First-principles data

PBE predicts that the Mn-Ga compound MnGa$_4$ [R-3m] has a lattice constant a of 7.938 Å and a lattice constant c of 4.854 Å.

PBE+D3(BJ) gives Mo3WO8 [P-6m2] a mean electron effective mass of 0.65 electron masses.